DFT results

Formula & Space group & Case & Functional & Remark & Result \\
\hline
AuPd$_2$Se$_3$ & P$\bar{3}$m1 & copper atom occupying a gold lattice site (CuAu), 1 in 6 & LDA & doubtful: it includes the strain energy of another functional's geometry & substitution energy E$_{sub}$ 0.34 eV \\
NiCo$_7$B$_8$ & Pm & - & LDA & doubtful: the average over energy may be far from the value at the Fermi level itself, and can even change the other way & D(E) averaged from about 0.4 eV below to about 0.4 eV above E$_F$ 0.334 states/eV per atom \\